1. CsNi2In9 [P6/mmm]: DFT-r2SCAN density 7.23 g/cm^3, energy above the lowest-energy combination of other phases 5 meV atom⁻¹, cohesive energy 2.83 eV atom⁻¹, density of states at the Fermi level 0.27 per eV per atom
2. KScTe2 [R-3m]: r²SCAN+rVV10 density 4.41 g/cm^3, energy above the lowest-energy combination of other phases -85 meV atom⁻¹, cohesive energy 4.02 eV atom⁻¹
3. LiBi2 [P4/mmm]: r²SCAN+rVV10 density 8.75 g/cm^3, cohesive energy 2.48 eV atom⁻¹, density of states at the Fermi level 0.359 per eV per atom
4. PbSn(PO4)2 [R-3]: DFT-PBEsol density 5.82 g/cm^3
5. ordered Mg0.5Zn0.5Ag [Fm-3m]: DFT-r2SCAN density 7.66 g/cm^3, energy above the lowest-energy combination of other phases 4 meV atom⁻¹, cohesive energy 2.36 eV atom⁻¹, density of states at the Fermi level 0.25 per eV per atom
6. Li2VO2N [Cmcm]: r²SCAN+rVV10 density 2.78 g/cm^3, energy above the lowest-energy combination of other phases 36 meV atom⁻¹, cohesive energy 5.14 eV atom⁻¹
7. Th3C2As [Fddd]: DFT-r2SCAN density 9.98 g/cm^3, energy above the lowest-energy combination of other phases 56 meV atom⁻¹, cohesive energy 6.75 eV atom⁻¹, density of states at the Fermi level 0.32 per eV per atom
8. pyrite-type ZnSe2 [Pa-3]: DFT-r2SCAN density 5.91 g/cm^3, energy above the lowest-energy combination of other phases 135 meV atom⁻¹, cohesive energy 2.61 eV atom⁻¹
9. LaCdO2I [Cmc21]: vdW-DF3-opt2 density 5.61 g/cm^3
10. CoB [Pnma]: DFT-r2SCAN density 7.67 g/cm^3, energy above the lowest-energy combination of other phases -134 meV atom⁻¹, cohesive energy 5.75 eV atom⁻¹, density of states at the Fermi level 0.11 per eV per atom; vs lab value: density = 7.25 g/cm³ (single crystal, 291 K, specific gravity)
11. LiAs4O6Br [C2/m]: r²SCAN+rVV10 density 3.95 g/cm^3, energy above the lowest-energy combination of other phases 26 meV atom⁻¹, cohesive energy 4.06 eV atom⁻¹
12. Li2VO2 [P-3m1]: DFT-r2SCAN density 3.73 g/cm^3, energy above the lowest-energy combination of other phases 100 meV atom⁻¹, cohesive energy 4.77 eV atom⁻¹
13. BaPdP [P63/mmc]: DFT-r2SCAN density 6.23 g/cm^3, energy above the lowest-energy combination of other phases 33 meV atom⁻¹, cohesive energy 4.25 eV atom⁻¹, density of states at the Fermi level 0.50 per eV per atom
14. CsLi2P [Pmmn]: DFT-r2SCAN density 2.93 g/cm^3, energy above the lowest-energy combination of other phases -13 meV atom⁻¹, cohesive energy 2.46 eV atom⁻¹
15. KTlZr2Te4 [R-3m]: DFT-r2SCAN density 6.16 g/cm^3, cohesive energy 3.89 eV atom⁻¹, density of states at the Fermi level 0.436 per eV per atom
16. NaLaTi2O6 [R32]: DFT-r2SCAN density 5.10 g/cm^3, cohesive energy 6.45 eV atom⁻¹